Calculated properties

At the TM level, Ca2Pd3AgSn4 (space group P-4m2) (remark: doubtful: it includes the strain energy of another functional's geometry) shows a ΔEf of -0.58 eV atom⁻¹.
At the LDA level, the zirconium titanium aluminum arsenide ZrTi5AlAs2 (space group Amm2) (remark: doubtful: it includes the strain energy of another functional's geometry) shows a ΔEf of -0.64 eV atom⁻¹.
According to WC, Zn2MgSi2O7 (space group P-42_1m) (remark: doubtful: it includes the strain energy of another functional's geometry) has a ΔEf of -2.14 eV atom⁻¹.
At the r2SCAN+D3(BJ)-ATM+SOC level, the gold indium fluoride AuInF5 (space group P4/n) (remark: doubtful: it includes the strain energy of another functional's geometry) shows a ΔEf of -1.77 eV atom⁻¹.